Simulation summary

Crystal & Symmetry & Case & Theory & Os Mössbauer quadrupole coupling constant e²qQ [mm/s] & Osmium electric field gradient (V_zz) [×10²¹ V/m²] & Osmium electric field gradient (EFG) asymmetry parameter \\
\hline
tetragonal Rb2BaOs2O7 & I4/mmm & Os-189 Moessbauer spectrometry & r2SCAN & -12.67 & -17.8 & 0.00 \\